Simulation summary

With r2SCAN, we obtain for NbNi2 (space group P63/mmc) an a-axis lattice constant of 4.762 angstrom, a unit-cell parameter c of 7.751 angstrom, a density ρ of 9.177 g/cm^3, a ⟨dNN⟩ of 2.486 angstrom and a closest atom–atom distance of 2.356 angstrom. Calculations on Pd₅AuInBi (space group Immm, orthorhombic) with PET-OMAD-S (machine-learned potential) yield a ΔH_mix relative to Pd₅AuIn₂ (I4/mmm) and Pd₅AuBi₂ (I4/mmm) of -11.48 meV/atom. Calculations on Zr2AuAg (space group P4mm) with PBEsol yield a bulk elastic modulus of 134 GPa. Calculations on a Zr(Ru)⁰ center in ZrRu₂Sn (space group P4/mmm, tetragonal) (32-atom cell) with r²SCAN0 (remark: doubtful: the moment doesn't fit the electron count, so bands are partly filled on this k-mesh) yield a calculated occupied-unoccupied gap of 0.000 eV, a cell spin magnetic moment of 1 μ_B and a largest local magnetic moment (spin contribution) of 0.581 μ_B. Calculations on a V(Zn)⁰ center in NiAu₂Zn (space group P4/mmm, tetragonal) (32-atom cell, from the pure elements) with N12 (remark: doubtful: it includes the strain energy of another functional's geometry) yield an energy of formation of 1.6 eV. Calculations on a Cd(In) center in Ba₅InSi₂ (space group Fmmm, orthorhombic) (1 in 4) with r2SCAN yield an energy of substitution of 0.7 eV. Calculations on a CsTl₂NbTe₄(100) slab (space group I4̄2m, tetragonal) (12.3 Å film) with HSE06 yield an E_surf of 0.1 J/m². Calculations on a V(Cd)⁰ center (site 1 of 2) in ordered Mg₀.₅Cd₀.₅S (space group R3m, rhombohedral) (32-atom cell, from the pure elements) with MS-PBEl (remark: doubtful: it includes the strain energy of another functional's geometry) yield an energy of formation of 4.0 eV. With PBEsol, we obtain for CsKMoOF₅ (space group Imm2, orthorhombic) a net magnetic moment μ of 0.1 Bohr magnetons per atom. With mBEEF, we obtain for a Ta(Sc) center in ScNi₂Cu₄ (space group I4/mmm, tetragonal) (1 in 4) an average DOS within approximately ±0.4 eV of the Fermi level of 0.655 states/eV per atom. Calculations on a Co(Ir) center in ScIrO₄ (space group P2₁/c, monoclinic) (1 in 8) with PBEsol yield an average DOS within approximately ±0.4 eV of the Fermi level of 0.559 states/eV per atom, a spin polarisation of the electronic states near the Fermi level of -1.60 %, a cell spin magnetic moment of 1.953 μ_B and a largest local magnetic moment (spin contribution) of 0.593 μ_B. Calculations on Zr4TaC4 (space group I4/m) with HSE06 yield an average DOS within approximately ±0.2 eV of the Fermi level of 0.396 states/eV per atom.